DFT results

KCu2FeCl6 in P-1
functional: r²SCAN+U+rVV10
distance between the nearest copper and chlorine atoms: 2.23 Å
distance between the nearest iron and chlorine atoms: 2.38 Å
distance between the nearest potassium and chlorine atoms: 3.21 Å

Cs6GaAs3 in P21/m
functional: r²SCAN+rVV10
distance between the nearest gallium and arsenic atoms: 2.42 Å
distance between the nearest cesium and arsenic atoms: 3.60 Å
first-neighbor distance r(Cs–Cs): 3.61 Å

Na2Cu2NpTe4 in P-1
functional: r²SCAN+rVV10
first-neighbor distance r(Cu–Cu): 2.58 Å
distance between the nearest copper and tellurium atoms: 2.60 Å
distance between the nearest neptunium and tellurium atoms: 3.04 Å
distance between the nearest sodium and tellurium atoms: 3.15 Å

Mn2ZrSnO6 in R3
functional: r²SCAN+U
distance between the nearest tin and oxygen atoms: 2.04 Å
distance between the nearest zirconium and oxygen atoms: 2.06 Å
distance between the nearest manganese and oxygen atoms: 2.11 Å

La5RhSn2 in Pbam
functional: r2SCAN
distance between the nearest lanthanum and rhodium atoms: 2.70 Å
distance between the nearest lanthanum and tin atoms: 3.33 Å

La2YRh4As3 in P-4m2
functional: r2SCAN
distance between the nearest rhodium and arsenic atoms: 2.45 Å
distance between the nearest yttrium and rhodium atoms: 2.78 Å
distance between the nearest lanthanum and arsenic atoms: 3.16 Å

V5RhGa2 in P-4m2
functional: r2SCAN
first-neighbor distance r(V–V): 2.32 Å
distance between the nearest vanadium and rhodium atoms: 2.40 Å
distance between the nearest vanadium and gallium atoms: 2.63 Å

LiBaLaTe3 in Cmcm
functional: r²SCAN+rVV10
distance between the nearest lithium and tellurium atoms: 2.76 Å
distance between the nearest lanthanum and tellurium atoms: 3.19 Å
distance between the nearest barium and tellurium atoms: 3.48 Å

TiNb4Ge3 in I4/mcm
functional: r2SCAN
first-neighbor distance r(Ge–Ge): 2.53 Å
first-neighbor distance r(Ti–Ti): 2.53 Å
distance between the nearest titanium and germanium atoms: 2.64 Å
distance between the nearest niobium and germanium atoms: 2.70 Å

KYGeCl6 in P-31c
functional: r²SCAN+rVV10
distance between the nearest yttrium and chlorine atoms: 2.64 Å
distance between the nearest germanium and chlorine atoms: 2.66 Å
distance between the nearest potassium and chlorine atoms: 3.09 Å

CsZnInAs2 in C2/m
functional: r²SCAN+rVV10
distance between the nearest zinc and arsenic atoms: 2.53 Å
distance between the nearest indium and arsenic atoms: 2.64 Å
distance between the nearest cesium and arsenic atoms: 3.65 Å

NiPtRhO6 in P-31c
functional: r²SCAN+U
distance between the nearest rhodium and oxygen atoms: 1.95 Å
distance between the nearest platinum and oxygen atoms: 1.97 Å
distance between the nearest nickel and oxygen atoms: 2.06 Å

KFe(NO3)(PO4) in P-1
functional: r²SCAN+U
distance between the nearest nitrogen and oxygen atoms: 1.23 Å
distance between the nearest phosphorus and oxygen atoms: 1.54 Å
distance between the nearest iron and oxygen atoms: 1.93 Å
distance between the nearest potassium and oxygen atoms: 2.82 Å

Mg7Bi in P-6m2
functional: r2SCAN
first-neighbor distance r(Mg–Mg): 3.11 Å
distance between the nearest magnesium and bismuth atoms: 3.21 Å

C3H18ClLaNO13P3 in Cc
functional: r²SCAN+rVV10
distance between the nearest hydrogen and oxygen atoms: 0.97 Å
distance between the nearest nitrogen and hydrogen atoms: 1.04 Å
distance between the nearest hydrogen and carbon atoms: 1.09 Å
distance between the nearest phosphorus and oxygen atoms: 1.50 Å
distance between the nearest hydrogen and chlorine atoms: 1.97 Å
distance between the nearest lanthanum and oxygen atoms: 2.45 Å

Zr6CoPt2 in Amm2
functional: r2SCAN
distance between the nearest zirconium and cobalt atoms: 2.52 Å
distance between the nearest zirconium and platinum atoms: 2.77 Å